Calculated properties

When one impact of a neutral 25 eV Ar atom on reconstructed clean β-Si3N4(0001) (0° off-normal, 0 K slab, initial line of flight 1.78 Å from N (z = 0.8 Å) and 0.46 Å from Si (z = 1.9 Å), depth z positive into the slab from the outermost host atom) is calculated with r2SCAN molecular dynamics (remark: one trajectory, not a mean), the projectile–nearest-atom separation at 42.3 fs is 2.26 angstrom, the projectile–nearest-atom separation at 58.6 fs is 2.38 angstrom, the projectile–nearest-atom separation at 74.4 fs is 2.39 angstrom, the projectile–nearest-atom separation at 89.1 fs is 2.66 angstrom, the projectile–nearest-atom separation at 117 fs is 3.36 angstrom and the projectile–nearest-atom separation at 130.8 fs is 3.63 angstrom.
We ran r2SCAN molecular dynamics on one impact of a neutral 50 eV Ar atom on single-layer MoS2 nanosheet (θ_i = 75° from the normal, impact parameters b_1 = 1.74 Å and b_2 = 1.81 Å (both top-layer S), T_s = 0 K, depth = 0 at the topmost host atom, negative above) (remark: one trajectory, not a mean) and found that its projectile–nearest-atom separation at 0.8 fs is 3.76 angstrom, its projectile–nearest-atom separation at 5 fs is 3.48 angstrom, its projectile–nearest-atom separation at 9.2 fs is 3.31 angstrom, its projectile–nearest-atom separation at 13.4 fs is 3.26 angstrom, its projectile–nearest-atom separation at 17.6 fs is 3.16 angstrom and its projectile–nearest-atom separation at 21.8 fs is 2.85 angstrom.